Computed values

Compound	Space group	Theory	Remark	Highest zone-center phonon [cm-1]
Zn₂AgCu₂Ca	#164	SevenNet-l3i5 (machine-learned potential)	without LO-TO splitting	195